Calculations on the neutral point defect V$_{\mathrm{Zn}}$ in Zr$_{2}$Cu$_{2}$Zn (P4/mbm, #127) (relative to the pure elements, supercell of 30 atoms) with LDA (remark: doubtful: it includes the strain energy of another functional's geometry) yield a formation energy of 3.03 eV. Calculations on the neutral point defect Si$_{\mathrm{i}}$ in Zr$_{3}$Ni$_{4}$Si$_{4}$ (Immm, #71) (relative to the pure elements, supercell of 33 atoms) with r²SCAN+rVV10+SOC (remark: doubtful: it includes the strain energy of another functional's geometry) yield a formation energy of 2.30 eV.